## As2Se3 (C2/m), K on As's site, on the 4i site with 3 Se neighbours at a mean 2.47 Å
r²SCAN+rVV10 results
d_min(K–Se), q = 0: 3.07 Å
K dopant offset from the lattice site at q = 0: 0.54 Å
d_min(K–Se), q = -2: 3.10 Å
K dopant offset from the lattice site at q = -2: 0.77 Å